DFT results

| crystal | space group | system | experimental value | theory | result |
|---|---|---|---|---|---|
| hcp Zn | - | +2.25% biaxial strain in the (11-20) plane | - | r²SCAN | lowest zone-center optical phonon frequency (negative if imaginary) 69.03 cm^-1 |
| SiGe | #44 | -2.25% biaxial strain in the (100) plane | Si0.5Ge0.5 (alloy, amorphous): optical gap = 1.43 eV (film, hydrogenated a-Si,Ge:H, about 50 at.% Ge, magnetron sputtered, Tauc plot) | HSE06@PBE | calculated energy gap 0.7 eV |
| K4NaCrO4 | #59 | - | - | r²SCAN | net spin moment 0.3 Bohr magnetons per atom |
| RuCu4 | R-3m | - | - | PET-OMat-S (machine-learned potential) | elastic stiffness coefficient c44 55.62 GPa; Poisson's ratio (Hill) 0.326; longitudinal sound velocity v_l (polycrystalline) 5.118 km s⁻¹; polycrystalline shear wave velocity 2.599 km s⁻¹; Debye temperature (elastic) 374.9 K |